Al2CoCu(110) slab (Fm-3m), slab thickness = 4.1 Å / EAM (force field) / surface energy: 1.23 J/m²
CdMg2S5Zn2(100) slab (I-4m2), slab thickness = 7.8 Å / r²SCAN / surface energy: 0.56 J/m²
Te4Ti5(101) slab (I4/m), slab thickness = 10.3 Å / vdW-DF3-opt1 (remark: doubtful: it includes the strain energy of another functional's geometry) / surface energy: 1.36 J/m²
Mg2Rh3Si(010) slab (Cmmm), slab thickness = 6.3 Å / r²SCAN / surface energy: 1.89 J/m²